* amorphous InGaZnO$_4$ slab bearing 6.9 OH per square nanometer of surface, band of the antisymmetric W-F stretch of F bonded to W (one mode per cell) at the reacting site before the step O-H* + O-WF5* → (O)2WF4* + HF (earlier: WF6 binds at O-H and loses F as HF), 1.2 nm² cell: rev-vdW-DF2 (remark: not checked against measurements; one small patch, and a learned potential made the glass) IR intensity per cell from the dynamic dipole normal to the surface 6.7 km/mol
* hydroxylated monoclinic HfO$_2$($\bar{1}$11) with terminal and bridging OH densities of 2.3 and 2.3 nm⁻² respectively, band of the Hf-N stretch of NH bonded to C and Hf (mixed with the skeletal bend at C bonded to two C and N; skeletal bend at Hf bonded to N and six O; the lower in wavenumber of 2 such; one mode per cell) at the reacting site after the step OH* + aniline → NHPh* + H2O, 1.3 nm² cell: PBEsol (remark: not checked against measurements; the product may have lower forms; less sure, as it couples to atoms that were held) IR intensity per cell from the dynamic dipole normal to the surface 4.1 km/mol
* Ru(0001) with 0.25 ML of O in hcp hollows, (2×2), band of the symmetric C-H stretch of CH3 bonded to N (6 modes per cell) at the reacting site after the step Hf(NMe2)4 → Hf(NMe2)3* + NMe2*, 1.0 nm² cell: r2SCAN+rVV10 (remark: not checked against measurements; the product may have lower forms) IR intensity per cell from the dynamic dipole normal to the surface 120 km/mol
* α-cristobalite SiO2(101) with 4.9 single silanols per nm², band of the O-H stretch of weakly hydrogen-bonded OH bonded to Si (the higher in wavenumber of 2 such; 2 modes per cell) at the reacting site before the step O-H* + Hf(NEt2)4 → O-Hf(NEt2)3* + HNEt2, 1.6 nm² cell: PBEsol (remark: not checked against measurements; rough, from few k-points) I$_{IR}$ per cell (in-plane, x + y) 790 km/mol
* (0001) face of beta-Si$_3$N$_4$ carrying 6.0 NH$_2$ sites and 6.0 NH sites per nm², band of the symmetric C-H stretch of CH2 bonded to two C (mixed with the C-H stretch of CH2 bonded to two C; one mode per cell) at the reacting site after the step Ru(chd)(CO)3 → Ru(chd)(CO)2* + CO (chd = 1,3-cyclohexadiene), 1.5 nm² cell: r2SCAN+rVV10 (remark: not checked against measurements; the product may have lower forms) IR intensity per cell from the dynamic dipole normal to the surface 0.5 km/mol
* bare Mo(110) surface, band of the symmetric C-H stretch of CH3 bonded to three Mo (one mode per cell) at the reacting site after the step GaMe3 → GaMe2* + Me*, 1.1 nm² cell: rev-vdW-DF2 (remark: not checked against measurements; the product may have lower forms) IR intensity per cell from the dynamic dipole normal to the surface 0.5 km/mol
* H/Si(001)-(2×1) (fully covered apart from the reacting sites), band of the Si-Si stretch of SiH3 bonded to Si (mixed with the motion of the slab's own bonds; one mode per cell) at the reacting site after the step Si2H6(g) → SiH3* + SiH3* (at the two atoms of one dimer (bare Si and bare Ge)), 2.4 nm² cell: PBEsol (remark: not checked against measurements; the product may have lower forms) IR intensity per cell from the dynamic dipole normal to the surface 0.0 km/mol